Simulation summary

According to r2SCAN, the (10-10) surface plane of Ba-Pd-Cu compound BaPd<sub>3</sub>Cu<sub>2</sub> (#191) (outermost layer Cu, subsurface 2 Pd) has a work function Φ of 5.04 eV. At the HSE06 level, a pair made of germanium on the aluminum site and an oxygen vacancy in α-Al<sub>2</sub>O<sub>3</sub> (#167) (remark: Ge_Al–v_O(-3) can rearrange into a lower defect; Ge_Al–v_O can rearrange into a lower defect; shallow levels aren't counted) shows a most negative stable charge state of -3 e. At the r²SCAN+rVV10 with HSE06 band edges level, interstitial H in Al2BiSb (I-42d) (in the growth that favours it most) shows a defect formation enthalpy with the Fermi energy at midgap of 1.38 eV. At the r²SCAN with HSE06 band edges level, a boron-on-nitrogen antisite defect in c-BN (in the growth regime where the defect forms most readily) shows a formation energy at the VBM for charge state +2 of 3.33 eV, a formation energy at the VBM for charge state +1 of 3.87 eV, a formation energy at the VBM for charge state 0 of 5.47 eV, a formation energy at the VBM for charge state -1 of 8.03 eV and a formation energy at the VBM for charge state -2 of 12.08 eV.